Simulation summary

clean (0001) facet of Ru, reaction Ru(tmm)(CO)3 → C7H5O3Ru* + H* (by C-H scission; Ru(tmm)(CO)3 = tricarbonyl(trimethylenemethane)ruthenium) at a full inhibitor layer of pyridine (bound by pyridine → pyridine*; 2.5 per nm²), 1.57 nm² supercell, gas pressure 10 Pa | transition-state theory on rev-vdW-DF2//r2SCAN+rVV10 (remark: not checked against measurements; an unconfirmed saddle; the inhibitors move aside, over an unknown barrier; with estimated vibrations) | Arrhenius activation energy of the reaction from the adsorbed state (250 °C) 1.21 eV | log10 of the rate constant of the reaction from the adsorbed state in s⁻¹ (250 °C) 0.8 | log10 of the reverse rate constant in s⁻¹ (250 °C) 4.3 | log10 of the reaction probability per collision (250 °C) -12.7
clean (110) facet of Mo, reaction aniline → NHPh* + H* (by N-H scission), 1.12 nm² supercell, gas pressure 10 Pa | transition-state theory on optB88-vdW//r2SCAN+rVV10 (remark: r2SCAN+rVV10 missed its lab check on sticking probabilities) | Arrhenius activation energy of the reaction from the adsorbed state (250 °C) 0.75 eV | log10 of the rate constant of the reaction from the adsorbed state in s⁻¹ (250 °C) 6.2 | log10 of the reverse rate constant in s⁻¹ (250 °C) 2.6 | log10 of the reaction probability per collision (250 °C) 0.0
amorphous Al2O3 with 7.2 OH per nm², reaction Mo(CO)6 → Mo(CO)5* + CO at a full inhibitor layer of pyridine (bound by pyridine → pyridine*; 0.9 per nm²), 1.11 nm² cell, gas at 10 Pa | transition-state theory on r2SCAN+rVV10 (remark: not checked against measurements; one patch of a glass that a learned potential made; the slab has a lower form; with estimated vibrations) | Arrhenius activation energy of the reaction from the adsorbed state (250 °C) 1.11 eV | log10 of the prefactor of the reaction from the adsorbed state in s⁻¹ (250 °C) 12.3 | log10 of the rate constant of the reaction from the adsorbed state in s⁻¹ (250 °C) 1.6 | log10 of the reverse rate constant in s⁻¹ (250 °C) 7.0 | log10 of the reaction probability per collision (250 °C) -7.4
bare W(110), reaction [C5H7O2]* + HfCpCl3 → Cl* + [C5H7O2]Hf(C5H5)Cl2* (HfCpCl3 = trichloro(cyclopentadienyl)hafnium) at a full inhibitor layer of acetylacetone (enol) (bound by Hacac → C5H7O2* + ½ H2; 2.7 per nm²), 1.48 nm² cell, gas at 10 Pa | transition-state theory on rev-vdW-DF2//r2SCAN+rVV10 (remark: not checked against measurements; from a constrained structure, not a true saddle; with estimated vibrations) | Arrhenius activation energy of the reaction from the adsorbed state (250 °C) 1.94 eV | log10 of the rate constant of the reaction from the adsorbed state in s⁻¹ (250 °C) -6.5 | log10 of the reverse rate constant in s⁻¹ (250 °C) 0.5 | log10 of the forward rate per site in s⁻¹, ignoring the reverse reaction (250 °C) -16.7
amorphous SiO2 with 4.1 OH per nm², reaction O-H* + Ru(PhEt)(Et-chd) → O-Ru(PhEt)(Et-chd·H)* (Ru(PhEt)(Et-chd) = (1-ethyl-1,4-cyclohexadiene)(ethylbenzene)ruthenium) at a full inhibitor layer of acetic acid (bound by AcOH + OH* → C2H3O2* + H2O; 3.4 per nm²), less one molecule per cell,, 1.45 nm² cell, gas at 10 Pa | transition-state theory on optB88-vdW//r2SCAN+rVV10 (remark: not checked against measurements; a spectator ligand has slipped on or left its metal; an unconfirmed saddle; crowded by its periodic images; one patch of a glass that a learned potential made; the slab has a lower form; with estimated vibrations) | Arrhenius activation energy of the reaction from the adsorbed state (250 °C) 1.60 eV | log10 of the rate constant of the reaction from the adsorbed state in s⁻¹ (250 °C) -2.4 | log10 of the forward rate per site in s⁻¹, ignoring the reverse reaction (250 °C) -7.3
β-Si3N4(0001) with 6.0 OH and 6.0 NH per nm², reaction Ru(tmm)(CO)3 → Ru(tmm)(CO)2* + CO (Ru(tmm)(CO)3 = tricarbonyl(trimethylenemethane)ruthenium) at a full inhibitor layer of bis(dimethylamino)dimethylsilane (bound by SiMe2(NMe2)2 + H* → SiC4H12N* + C2H7N; 2.0 per nm²), less one molecule per cell,, 1.50 nm² cell, gas at 10 Pa | transition-state theory on ωB97M-V//r2SCAN+rVV10 (remark: not checked against measurements; the reference layer relaxed to a lower form; the slab has a lower form; with estimated vibrations) | Arrhenius activation energy of the reaction from the adsorbed state (250 °C) 1.54 eV | log10 of the rate constant of the reaction from the adsorbed state in s⁻¹ (250 °C) -1.2 | log10 of the reverse rate constant in s⁻¹ (250 °C) 8.9 | log10 of the reaction probability per collision (250 °C) -12.4
bare TiN(100) slab, reaction PhSH → SPh* + H* (by S-H scission, on the surface's metal atoms; PhSH = benzenethiol), 1.16 nm² supercell, gas pressure 10 Pa | transition-state theory on optB88-vdW//r2SCAN+rVV10 (remark: r2SCAN+rVV10 missed its lab check on sticking probabilities; a structure isn't fully relaxed; with estimated vibrations) | Arrhenius activation energy of the reaction from the adsorbed state (250 °C) 0.27 eV | log10 of the rate constant of the reaction from the adsorbed state in s⁻¹ (250 °C) 10.0 | log10 of the reverse rate constant in s⁻¹ (250 °C) 3.6 | log10 of the reaction probability per collision (250 °C) 0.0
a-HfO2 with an OH site density of 6.7 sites/nm², reaction O-H* + Hf(NMe2)4 → O-Hf(NMe2)3* + HNMe2 (Hf(NMe2)4 = tetrakis(dimethylamido)hafnium) at a full inhibitor layer of aniline (bound by aniline + OH* → C6H6N* + H2O; 4.2 per nm²), less one molecule per cell,, 1.19 nm² supercell, gas pressure 10 Pa | transition-state theory on optB88-vdW//r2SCAN+rVV10 (remark: not checked against measurements; a surface atom is drawn up, over an unknown barrier; an unconfirmed saddle; one patch of a glass that a learned potential made; with estimated vibrations) | Arrhenius activation energy of the reaction from the adsorbed state (250 °C) 1.05 eV | log10 of the rate constant of the reaction from the adsorbed state in s⁻¹ (250 °C) -0.8 | log10 of the reverse rate constant in s⁻¹ (250 °C) 6.3 | log10 of the reaction probability per collision (250 °C) -9.8